r²SCAN predicts that tetragonal TiTaRu₂Al₄ intermetallic in #99 has a lattice constant a of 4.103 Å, a lattice constant c of 7.419 Å, a density of 7.165 g/cm³ and a mean distance to the nearest neighbour of 2.671 Å.
GGA-PBEsol gives monoclinic Co₂Ni₃Pd₃ intermetallic in #10 (+2% uniaxial strain along [010]) a volume of 12.2 Å³ per atom.
r2SCAN+D3(BJ) predicts that monoclinic C₁₀H₁₀F₆IN₂P in #12 (remark: doubtful) has a mean electron effective mass of 2.45 electron masses.
MACE-MPA-0 (machine-learned potential) predicts that tetragonal yttrium manganese carbide (YMn₂C₂) in #139 (remark: without LO-TO splitting) has a highest zone-center phonon frequency of 470 cm⁻¹.
GGA-PBEsol predicts that tetragonal magnesium copper iodide (MgCu₂I₄) in #121 has a volume of 31.4 Å³ per atom.
HSE06+D3(BJ) predicts that orthorhombic C₃Se₂ in #64 (on the lattice of C3S2) has a theoretical band gap of 1.78 eV.
rev-vdW-DF2 gives Hf3SnS5Te3 in P3m1 a density of 6.538 g/cm³, a mean distance to the nearest neighbour of 2.650 Å, a lattice constant a of 3.747 Å, a lattice constant c of 25.01 Å and a mean distance from the Sn site to its 3 nearest neighbours of 2.620 Å.
GGA-PBEsol gives hexagonal rubidium potassium sodium antimonide (RbKNaSb) in #186 a mean electron effective mass of 0.11 electron masses.
MS2 gives trigonal Tl₆OSe₂ in #164 a hole mass (harmonic mean over directions) of 0.580 m_e.
r²SCAN predicts that orthorhombic TaTiNb₅Pd intermetallic in #71 (-1.2% uniaxial strain along [100]) has a volume of 17.3 Å³ per atom.
HSE06+BSE predicts that tetragonal beryllium potassium fluoride (BeK₂F₄) in #121 has a binding energy of the lowest direct exciton of 2.137 eV, an energy of the lowest bright exciton of 6.641 eV, an onset of strong absorption (10 per μm) of 6.718 eV, a reflectance at 589 nm of 2.352 % and a refractive index at 589 nm of 1.362.
AM05 predicts that tetragonal molybdenum tungsten oxide (MoWO₆) in #99 (remark: doubtful: it includes the strain energy of another functional's geometry) has a formation energy of -2.02 eV per atom.
PET-OMat-S+D3(BJ) (machine-learned potential) predicts that tetragonal bismuth oxide (Bi₂O₃) in #114 has an elastic constant C44 of 30.01 GPa, a Poisson's ratio (Hill average) of 0.099, a longitudinal speed of sound in a polycrystal of 2.789 km/s, a transverse speed of sound in a polycrystal of 1.860 km/s and an elastic Debye temperature of 236.0 K. As measured, Bi2O3 (α, P21/c) has a Debye temperature of 316 K.
mBEEF gives trigonal cadmium magnesium selenide (CdMg₅Se₆) in #156 a theoretical smallest direct gap of 2.573 eV.
SevenNet-l3i5 (machine-learned potential) gives CaRhS3 in Cmcm (remark: doubtful: it relaxed to a cell whose proportions differ from the given one's by over 8%) a formation energy of -0.90 eV per atom.
GGA-PBEsol predicts that monoclinic Fe₂Ru₂Pt₄Ni₅ intermetallic in #8 has a density of states within about 0.4 eV of the Fermi level of 1.252 states/eV per atom, a spin polarisation near the Fermi level of -8.08 % and a largest spin moment on one atom of 2.801 μB.
SevenNet-0+D3(BJ) (machine-learned potential) gives rhombohedral indium aluminum antimonide (InAl₆Sb₇) in #146 (remark: without LO-TO splitting) a highest zone-center phonon frequency of 298 cm⁻¹.
r²SCAN predicts that Y6Ga2O in Fm-3m has a volume of 23.7 Å³ per atom.
HSE predicts that NiGaSi2O6 in R3 (R3 order with 46% unlike pairs) has a net magnetic moment of 0.10 μB per atom.
GGA-PBEsol predicts that orthorhombic AgCNS in #58 has a mean electron effective mass of 0.64 electron masses.
GGA-PBEsol predicts that Ca2InGaN2 in P4mm has a density of states within about 0.2 eV of the Fermi level of 0.140 states/eV per atom.
PET-OMat-S (machine-learned potential) gives cubic LaPd₂ intermetallic in #227 a formation energy of -0.80 eV per atom.
r²SCAN gives Sc2C3N6 in R-3c (at 5 GPa) a mean electron effective mass of 1.46 electron masses.
HSE gives rhombohedral yttrium tungsten sulfide (Y₆WS₁₂) in #148 (-1.6% biaxial strain in the (0001) plane) a mean electron effective mass of 0.75 electron masses.
MGGAC gives monoclinic LiO₂I in #15 a theoretical smallest direct gap of 1.527 eV.
GGA-PBEsol gives cubic Fe₂MnPd intermetallic in #225 (at 15 GPa) a mean Fermi velocity of 1.775 10⁵ m/s and a largest spin moment on one atom of 2.464 μB.
HSE predicts that tetragonal rhodium germanide (Rh₈Ge) in #139 (+1.5% biaxial strain in the (110) plane) has a theoretical band gap of 0.00 eV.
r²SCAN gives monoclinic Sn₃Zn₄SeTe₆ in #12 a formation energy of -0.25 eV per atom.
r²SCAN gives trigonal calcium tin telluride (CaSn₂Te₃) in #164 (-1% biaxial strain in the (0001) plane) a mean electron effective mass of 0.19 electron masses.
HSE predicts that orthorhombic cobalt palladium zirconium silicide (CoPdZrSi₂) in #22 (F222 order) has a density of states within about 0.4 eV of the Fermi level of 0.400 states/eV per atom.
GGA-PBEsol predicts that trigonal sodium indium lanthanum phosphide (NaIn₂LaP₂) in #164 has a density of states within about 0.2 eV of the Fermi level of 0.664 states/eV per atom.
GGA-PBEsol predicts that monoclinic Cs₂H₂Te in #15 has a shear modulus (Hill average) of 3.64 GPa, a Young's modulus (Hill average) of 9.88 GPa, a Poisson's ratio (Hill average) of 0.356, a longitudinal speed of sound in a polycrystal of 2.041 km/s and a transverse speed of sound in a polycrystal of 0.965 km/s.